First-principles data

r2SCAN, of the electrons alone, at long wavelengths gives TlBeF3 (space group No. 36) a refractive index of 1.615 and a birefringence of 0.059.
r2SCAN+rVV10 gives PN2H (space group Cc) a calculated band gap of 5.18 eV.
r2SCAN+rVV10 predicts that ThZrBi (space group No. 139) has a density of 10.52 g/cm³, an energy above competing phases of 10 meV/atom, a cohesive energy of 5.49 eV/atom and a states at Fermi level of 0.73 per eV per atom.
r2SCAN, averaged at 300 K predicts that PbGe3Te4 (space group R3m) has a mean hole mass of 0.31 mₑ.
r2SCAN+rVV10 gives PbCeThO6 (space group Imm2) a magnetic moment of 0.00 μB per atom.
r2SCAN, for the best-conducting or the mean polarisation predicts that Y2TlGe2 (space group No. 127) has an energy of the lowest plasmon for the best-conducting or the mean polarisation of 14.40 eV.
r2SCAN meta-GGA gives NaSb(PO4)2 (space group No. 12) a volume of 12.8 Å³ per atom.
r2SCAN+rVV10 gives BaAg2SiSe4 (space group No. 121) a static dielectric constant of 10.6.
r2SCAN+D4 gives Hg3MoO6 (space group R3m) a calculated least direct gap of 1.56 eV.
r2SCAN, for the best-conducting or the mean polarisation gives ScSn (space group I41/amd) (remark: above a zero of ε1 at 0.57 eV that is too damped to count) an energy of the lowest plasmon for the best-conducting or the mean polarisation of 14.69 eV.
r2SCAN meta-GGA gives Ti3MoRe (space group No. 160) a density of 8.94 g/cm³, an energy above competing phases of -27 meV/atom, a cohesive energy of 5.71 eV/atom and a states at Fermi level of 0.99 per eV per atom.
r2SCAN meta-GGA predicts that AgAuPb3Bi (space group C2) has a volume of 26.4 Å³ per atom.